Simulation summary

Within PBEsol+U, ZrGd3O (#115) is found to have an average DOS within approximately ±0.4 eV of the Fermi level of 0.942 states/eV per atom and a largest local magnetic moment (spin contribution) of 6.988 μB.

Within r²SCAN-L, NiPd2 (#62) (ferromagnetically ordered) is found to have an average DOS within approximately ±0.4 eV of the Fermi level of 1.287 states/eV per atom, a spin polarization near the Fermi level of -54.93 % and a largest local magnetic moment (spin contribution) of 0.898 μB.

Cr9Hf2Sc (#166) was studied in OFR2, where its average DOS within approximately ±0.4 eV of the Fermi level equals 0.826 states/eV per atom.

Within HSE06, Ga7Pd3 (#229) (remark: doubtful) is found to have an average DOS within approximately ±0.4 eV of the Fermi level of 0.184 states/eV per atom.

InAg3Sb2 (#63) was studied in rSCAN, where its average DOS within approximately ±0.4 eV of the Fermi level equals 0.380 states/eV per atom.

Within LDA, Pt2Nb2GeSi (#26) is found to have an average DOS within approximately ±0.4 eV of the Fermi level of 0.586 states/eV per atom.

PtCu3RuTa (#160) was studied in HSE06, where its average DOS within approximately ±0.4 eV of the Fermi level equals 0.622 states/eV per atom.

Within HSE06, InCu3AuAg (#164) (P-3m1 configuration, 0% heteroatomic pairs) is found to have an average DOS within approximately ±0.4 eV of the Fermi level of 0.243 states/eV per atom.

Within vdW-DF-cx, LaCoGe (P4/nmm) (spins alternating (001) planes) is found to have an average DOS within approximately ±0.4 eV of the Fermi level of 0.784 states/eV per atom and a largest local magnetic moment (spin contribution) of 0.434 μB.

Hf5SSe4Te5 (#156) was studied in rev-vdW-DF2, where its average DOS within approximately ±0.4 eV of the Fermi level equals 0.260 states/eV per atom.

SnWS4 (#59) was studied in LDA (remark: doubtful: it relaxed to a cell whose proportions differ from the given one's by over 8%), where its average DOS within approximately ±0.4 eV of the Fermi level equals 0.361 states/eV per atom.

Cu12WMg3 (#123) was studied in r²SCAN, where its average DOS within approximately ±0.4 eV of the Fermi level equals 0.496 states/eV per atom.

Within HSE06+D3(BJ), CdGeTeO6 (#162) ((0001) biaxial strain, ε_∥ = -1.5%, ε_⊥ = 0) is found to have an average DOS within approximately ±0.4 eV of the Fermi level of 0.407 states/eV per atom.

Within PBEsol, In2Zr3S6 (#12) ((010) biaxial strain, ε_∥ = -2.25%, ε_⊥ = 0) is found to have an average DOS within approximately ±0.4 eV of the Fermi level of 0.336 states/eV per atom, a ΔE vs. the undeformed cell of 8.271 meV atom⁻¹ and an average in-plane stress (tensile positive) of -2.652 GPa.

Within AM05, Sn5Mg2S5Se2 (#160) is found to have an average DOS within approximately ±0.4 eV of the Fermi level of 0.068 states/eV per atom.

W4IrRhAl6 (P-3m1) (on the lattice of Nb4IrRhAl6) was studied in PBEsol, where its average DOS within approximately ±0.4 eV of the Fermi level equals 0.435 states/eV per atom.

Within PBEsol, ZnCo2Mn (#166) (remark: not the ground state; doubtful) is found to have an average DOS within approximately ±0.4 eV of the Fermi level of 0.985 states/eV per atom and a largest local magnetic moment (spin contribution) of 2.723 μB.

Within TM, Sn2Ag2Ca3As4 (#164) is found to have an average DOS within approximately ±0.4 eV of the Fermi level of 0.148 states/eV per atom.

Within optB88-vdW, V2BiF9 (#150) is found to have an average DOS within approximately ±0.4 eV of the Fermi level of 0.503 states/eV per atom, a spin polarization near the Fermi level of 100 % and a largest local magnetic moment (spin contribution) of 1.844 μB.

CdZnAu2Mg4Ba2 (#99) was studied in v2-sregTM (remark: doubtful), where its average DOS within approximately ±0.4 eV of the Fermi level equals 0.590 states/eV per atom.

Within r²SCAN, Au2Ca4O (#11) is found to have an average DOS within approximately ±0.4 eV of the Fermi level of 0.427 states/eV per atom.

Bi2Sn3Sb6 (R3m) was studied in r²SCAN, where its average DOS within approximately ±0.4 eV of the Fermi level equals 0.362 states/eV per atom.

Within PBEsol, CoHfGe (#62) (+2.4% (001) biaxial strain) (remark: doubtful: the average over energy may be far from the value at the Fermi level itself, and can even change the other way) is found to have an average DOS within approximately ±0.4 eV of the Fermi level of 0.709 states/eV per atom.

Ni7PtB4 (#35) was studied in HSE06, where its average DOS within approximately ±0.4 eV of the Fermi level equals 0.373 states/eV per atom.

SnReMo2S8 (#25) (Pmm2 configuration, 57% heteroatomic pairs) was studied in HSEsol, where its average DOS within approximately ±0.4 eV of the Fermi level equals 0.195 states/eV per atom.

Within PBEsol, Al7Co2Nb2Ta (#8) (+0.75% [010] uniaxial strain) is found to have an average DOS within approximately ±0.4 eV of the Fermi level of 0.665 states/eV per atom, a ΔE vs. the undeformed cell of 0.675 meV atom⁻¹ and an applied uniaxial stress (σ > 0 for tension) of 2.115 GPa.

Within r²SCAN, Bi2AlBa7O2 (#139) is found to have an average DOS within approximately ±0.4 eV of the Fermi level of 0.458 states/eV per atom.

Within BEEF-vdW, AlIn5N3Sb3 (#38) is found to have an average DOS within approximately ±0.4 eV of the Fermi level of 0.325 states/eV per atom.

Mg2Ge3ZnS6 (P2/m) (on the lattice of Mg2Cd3ZnS6) was studied in LDA, where its average DOS within approximately ±0.4 eV of the Fermi level equals 0.053 states/eV per atom.

Within r²SCAN, Ni3GeSe4 (Pc) is found to have an average DOS within approximately ±0.4 eV of the Fermi level of 0.764 states/eV per atom and an energy relative to the ordered I-42m structure of 26.01 meV atom⁻¹.

Rh3Fe2Ge (#164) (in the unit cell of Fe2Co3Ge) was studied in MS1, where its average DOS within approximately ±0.4 eV of the Fermi level equals 0.674 states/eV per atom, its spin polarization near the Fermi level equals -58.29 % and its largest local magnetic moment (spin contribution) equals 3.047 μB.

TiHfAsSb (#156) (P3m1 configuration, 12% heteroatomic pairs) was studied in r²SCAN-L, where its average DOS within approximately ±0.4 eV of the Fermi level equals 0.604 states/eV per atom.